When an O monovacancy close to the am-Al2O3/beta-Ga2O3(-201) heterointerface (d = 5.0 Å from interface 1 into a-Al2O3, local coordination 3 × Al) is calculated with r²SCAN (remark: one site in one model; one charge is only metastable; the same calculation in HSE06 missed its lab check), the (+1/0) charge-state transition level above the valence-band edge of β-Ga2O3 is 3.29 eV.